Crystal & Space group & System & Theory & Remark & Result & observed \\
\hline
ordered Mg$_{0.5}$Zn$_{0.5}$RhGa & P$\bar{3}$m1, No. 164 & - & PET-MAD-S 1.6 (machine-learned potential) & - & C$_{44}$ 42.82 GPa; ν (Hill average) 0.334; polycrystalline longitudinal sound velocity 4.704 km/s; polycrystalline transverse sound velocity 2.350 km/s; Debye temperature (elastic) 323.4 K & - \\
ordered Sn$_{0.125}$Ge$_{0.625}$Si$_{0.25}$ & Amm2, No. 38 & - & DFT-HSE06 & - & volume 23.6 Å³/atom & - \\
Sr$_2$Bi$_2$S$_5$ & C2/m, No. 12 & - & WC & - & theoretical bandgap energy 1.39 eV & - \\
YScAl$_4$ & F$\bar{4}$3m, No. 216 & - & DFT-PBEsol & - & unscreened plasma energy averaged over polarisation directions 3.651 eV; ρ × λ (directional average) 15.82 10⁻¹⁶ Ω m²; ν (Hill average) 0.205; polycrystalline longitudinal sound velocity 7.000 km/s; polycrystalline transverse sound velocity 4.263 km/s; Debye temperature (elastic) 527.0 K & - \\
Si3GeSn2 & I-4m2 & +3% biaxial strain in the (001) plane, other dimensions held & DFT-HSE06 & - & theoretical lowest direct bandgap 0.542 eV & - \\
rhombohedral elemental bismuth & R$\bar{3}$m, No. 166 & +3% [1$\bar{1}$00] uniaxial strain & PET-OMat-S (machine-learned potential) & doubtful: it relaxed to a cell whose proportions differ from the given one's by over 8%; without LO-TO splitting & highest phonon wavenumber at q = 0 (without LO–TO splitting) 97 cm-1 & unstrained Bi (rhombohedral, R-3m): highest zone-centre phonon = 90 cm⁻¹ (single crystal, 300 K, Raman scattering) \\
ordered Sc$_3$Al$_{0.5}$Ga$_{0.5}$Si$_2$ & C2/m, No. 12 & +1.6% equibiaxial strain in (001), other strain components zero & DFT-r2SCAN & without LO-TO splitting & highest phonon wavenumber at q = 0 (without LO–TO splitting) 377 cm-1 & - \\
ordered Cd$_{0.25}$Hg$_{0.75}$Se$_{0.75}$Te$_{0.25}$ & R3m, No. 160 & - & DFT-HSE06 & - & theoretical bandgap energy 0.25 eV & - \\
SrH$_4$O$_2$Br$_2$ & C2/m, No. 12 & - & DFT-PBEsol & - & mean clamped-ion dielectric constant 2.409; static refractive index n(0) averaged over directions 1.552 & - \\
Mg$_2$Zn$_3$CdS$_2$Se$_4$ & P1, No. 1 & - & DD-RSH-CAM & - & theoretical bandgap energy 3.52 eV & - \\
Sr$_2$AgAuAsPO$_8$ & Amm2, No. 38 & - & mBEEF & - & E$_f$ -2.08 eV per atom & - \\
Cr$_2$Pt$_4$NiPd & I4/mmm, No. 139 & - & SevenNet-l3i5 (machine-learned potential) & - & compression modulus 213 GPa & - \\